formula; space group; case; functional; mean density of states in a window of roughly ±0.2 eV centred on EF [states/eV per atom]; spin polarization near the Fermi level [%]; maximum local spin moment [Bohr magnetons]
FSSm; P4/nmm; at a pressure of 4 GPa; r2SCAN; 0.776; 99.28; 4.970